First-principles data

1. HfTaVN3 in P3m1, on the lattice of HfTaNbN3: DFT (LDA) DOS within ~0.2 eV of EF 0.633 states/eV per atom
2. Cu2HgSiSeTe3 in Cm, +1% biaxial strain in the (100) plane: DFT (PBEsol) DOS within ~0.2 eV of EF 0.029 states/eV per atom, strain-induced change in total energy 1.756 meV atom⁻¹, mean biaxial stress (tension positive) 1.120 GPa
3. Pd3MnHf4 in P4/mmm: DFT (r2SCAN) DOS within ~0.2 eV of EF 0.721 states/eV per atom, polycrystalline shear modulus in the Voigt-Reuss-Hill approximation 42.65 GPa, modulus of elasticity (Hill average) 117.7 GPa, single-crystal elastic constant C11 209.3 GPa, single-crystal elastic constant C12 129.4 GPa, single-crystal elastic constant C13 145.2 GPa
4. Sc6ZrTa in Pmm2: DFT (r2SCAN) DOS within ~0.2 eV of EF 1.348 states/eV per atom
5. VNbZrN3 in Imm2, -1.6% equibiaxial strain in (001): rSCAN DOS within ~0.2 eV of EF 0.400 states/eV per atom, near-EF spin polarization 22.15 %, highest spin moment of any atom 1.752 Bohr magnetons
6. InHgBa in C2/m: WC DOS within ~0.2 eV of EF 0.568 states/eV per atom
7. Ni3Ir5 in I-4m2: DFT (r2SCAN) DOS within ~0.2 eV of EF 1.568 states/eV per atom
8. Ta5Sc in Cm, 1 GPa: OFR2 DOS within ~0.2 eV of EF 1.027 states/eV per atom